Computed values

| compound | symmetry | system | method | result |
|---|---|---|---|---|
| monoclinic TlLa7Nb24O72 | No. 8 | - | r2SCAN | formation energy -3.03 eV per atom |
| orthorhombic Pr2CuS | No. 63 | - | r2SCAN | density 6.30 g/cm³; energy above competing phases 19 meV/atom; states at Fermi level 0.55 per eV per atom |
| orthorhombic Ga16Al16SbAs31 | No. 42 | (100)-oriented surface | r2SCAN | surface energy 0.77 J/m² |
| Sc2BiO | P63/mmc | - | r2SCAN+rVV10 | volume 17.4 Å³ per atom |